DFT results

(001) tetragonal Tb2BiO2 surface [I4/mmm, no. 139], top layer Tb, then 2 O
functional: r2SCAN meta-GGA
work function: 4.0 eV